When AlN2Sc in R-3m (+1% biaxial strain parallel to (10-10)) is calculated with MACE-MPA-0 (machine-learned potential), the strain energy per atom is 2.963 meV/atom and the average in-plane normal stress (+ tensile, − compressive) is 4.661 GPa.